DFT results

HSE predicts that Er on Hf's site in HfZrO4 in Cmmm has a displacement of Er from the lattice site in charge state +1 of 0.10 Å.